compound, space group, case, theory, remark, result
Pb1 Se2 Zn1, "P-6m2, No. 187", -, HSE06 hybrid DFT, "doubtful: the step to a band edge, which was taken from another method's bands, may not hold here", calculated smallest direct gap 0.707 eV
HfNb4C2N3, R3m, at 8 GPa, DFT (PBEsol), -, volume 10.6 Å³ per atom
LiBiCl6, R-3, -, PET-OMat-S (machine-learned potential), -, volume 27.0 Å³ per atom
ZnO (zinc oxide), "F-43m, No. 216", biaxially strained by +1.5% in the (111) plane, PET-OMat-S (machine-learned potential), -, "energy relative to the unstrained cell 4.002 meV/atom; mean in-plane stress, positive in tension 3.407 GPa"
C3 Hf2 N2 Nb1 Zr2, "Imm2, No. 44", -, DFT (PBEsol), -, density of states within about 0.2 eV of the Fermi level 0.275 states/eV per atom
Ge1 Si3, "Fmm2, No. 42", "+2% (100) biaxial strain, out-of-plane dimension fixed", GFN1-xTB (tight binding), -, "energy relative to the unstrained cell 9.179 meV/atom; mean in-plane stress, positive in tension 2.932 GPa"
PbSnO2, P4mm, -1% uniaxial strain along [001], PBE+D3(BJ), -, "hole mass (harmonic mean over directions) 2.257 m_e; energy relative to the unstrained cell 0.311 meV/atom; uniaxial stress, positive in tension -0.303 GPa"
SnGe8Si, Cm, "+3% biaxial strain in the (001) plane, other dimensions held", DFT (PBEsol), -, "energy relative to the unstrained cell 19.40 meV/atom; mean in-plane stress, positive in tension 4.109 GPa"